Simulation summary

Mo2Se3Te (space group Pm), In substituting for Mo (next to 2 Mo, 5 Se and 1 Te), 1 in 8 | DFT (LDA) (remark: doubtful: it includes the strain energy of another functional's geometry) | energy of substitution: 1.83 eV
Ni3Ag3Sn2 (space group Pmm2), neutral Ni vacancy (site 1 of 2), 32-atom cell, from the pure elements | DFT-PBEsol | E$_{form}$: 0.43 eV
(010)-oriented SrRh$_{2}$Bi$_{2}$ surface (space group P2$_{1}$/m), 4.7 Å thick film | MS0 | work function Φ: 3.40 eV
Sr$_{2}$IrAuC (space group P4/mmm) | DFT-PBEsol | electronic density of states near the Fermi level (within about 0.4 eV): 0.355 states/eV per atom
(010)-oriented MnCu$_{2}$Zn$_{6}$ surface (space group C2/m), 3.8 Å thick film | vdW-DF-cx (remark: not the ground state) | work function Φ: 3.85 eV
(010)-oriented Y$_{6}$CuSe$_{3}$S$_{2}$ surface (space group C2/m), 17.8 Å thick film | DFT-r2SCAN | surface energy: 1.00 J/m²
Co4Al5Si (space group C2/m), (010) surface, 5.9 Å film | DFT-HSE06 (remark: doubtful: it includes the strain energy of another functional's geometry) | surface energy: 2.00 J/m²
Ca$_{3}$LaPt$_{8}$ (space group P1), $\mathrm{V_{Ca}}^{0}$ defect (next to 3 Ca, 1 La and 12 Pt), pure-element reservoirs, 36-atom supercell | vdW-DF-cx (remark: doubtful: it includes the strain energy of another functional's geometry) | E$_{form}$: 2.98 eV
(11$\bar{2}$0)-oriented Ru$_{5}$Pt surface (space group P$\bar{6}$m2), 8.1 Å thick film | DFT-PBEsol | work function Φ: 4.71 eV
RbCdInCl6 (space group P312), neutral Cl interstitial, 27-atom cell | DFT-r2SCAN | total magnetic moment per cell: 1 Bohr magnetons | largest atomic spin magnetic moment: 0.623 Bohr magnetons
(110)-oriented PdNiCu surface (space group I4mm), 3.7 Å thick film | MACE-MPA-0 (machine-learned potential) | surface energy: 1.52 J/m²
InAl5As6 (space group C2), Cd substituting for In, 1 in 4 | r2SCAN+SOC | calculated largest E$_{g}$ near the Fermi energy: 1.654 eV | calculated energy gap between occupied and unoccupied states: 0.000 eV
Ba$_{2}$SrCaP$_{2}$O (space group Immm) | WC (remark: doubtful: it includes the strain energy of another functional's geometry) | formation enthalpy: -1.65 eV/atom
Ti5Rh4Pd (space group P4/mmm), (101) surface, 11.5 Å film | SOGGA | work function Φ: 3.89 eV
PtTa$_{2}$S$_{6}$ (space group C2/m), $\mathrm{Sb_{S}}$ defect (site 2 of 3), substitution level 1/18 | HSE06+D3(BJ) | electronic density of states near the Fermi level (within about 0.4 eV): 0.125 states/eV per atom
AgCuNiSn (space group P2$_{1}$/m) | DFT-HSE06 | electronic density of states near the Fermi level (within about 0.2 eV): 0.294 states/eV per atom